DFT results

A Zn atom (bonded to 4 O; 3.78 Å from the defect) at an O vacancy (charge 0; the missing O was bonded to 3 In and 1 Ga; nearest metals In at 2.0 Å, Ga at 2.0 Å, In at 2.2 Å, In at 2.5 Å and Zn at 3.5 Å) in reduced-density amorphous InGaZnO₄ (ρ = 4.75 g cm⁻³) was studied in HSE06 on r²SCAN geometries (remark: such values missed their lab check; a learned potential made the glass), where its nuclear quadrupole coupling constant C_Q of ⁶⁷Zn equals 30.9 MHz.

Within DFT-r2SCAN, a Zn atom (bonded to 4 O at 1.92 to 2.07 Å) in non-crystalline In-Zn oxide of metal composition In:Zn = 1:3 (pristine structure from quench run 1) (remark: such values missed their lab check; a learned potential made the glass) is found to have a nuclear quadrupole coupling constant C_Q of ⁶⁷Zn of -20.0 MHz and an asymmetry parameter η of the electric field gradient tensor of 0.23.